Computed values

r2SCAN run on C11b MoSi2(110) / about 5 Å of melt-quenched TaN / C11b MoSi2(110) junction, lowest-energy of 3 small samples, layers listed bottom to top, close-packed rows parallel (remark: a learned potential made the glass) finished: sum of net atomic Bader charges in the bottom MoSi₂ per unit area = -2.6 e/nm², net sheet charge density of the TaN (Bader partitioning) = 2.7 e/nm², Bader-partitioned net charge per unit area of the upper MoSi₂ = -0.1 e/nm²
r2SCAN run on the C11b MoSi2(110) / C54 TiSi2(001) junction, listed from the bottom up, strained by up to 2.8%, close-packed rows parallel, with a the shortest axis and c the longest (remark: an idealized interface) finished: sum of net atomic Bader charges in the bottom MoSi₂ per unit area = -1.6 e/nm², Bader-partitioned net charge per unit area of the upper TiSi₂ = 1.6 e/nm²
r2SCAN run on C11b MoSi₂(110)/C11b MoSi₂(110) contact with 7 atomic layers of N-terminated B1 TiN(111) inserted at the interface, bottom layer first, near-coincidence cell with 3, 7 and 3 surface unit cells, strain no more than 0.8%, twist angles between neighbouring crystals' close-packed directions θ1 = 19°, θ2 = 19° (remark: an idealized interface) finished: sum of net atomic Bader charges in the bottom MoSi₂ per unit area = 10.7 e/nm², net sheet charge density of the TiN (Bader partitioning) = -21.4 e/nm², Bader-partitioned net charge per unit area of the upper MoSi₂ = 10.7 e/nm²